formula; case; functional; remark; transition level above valence band of 4H-SiC (+1/0) [eV]
C atom in an interstitial position near the boundary between nitrided SiO2 and 4H-SiC polar faces; 0.6 Å into the amorphous SiO2 from interface 2, the C face, (000-1), of 4H-SiC against nitrided SiO2, bonded to 1 C + 1 O at charge +2, bonded to 1 C + 1 O + 1 Si at charge -2; TASK; "one site in one model; one charge is only metastable; includes a wider rearrangement of the stack; the same calculation in HSE06 missed its lab check"; -0.08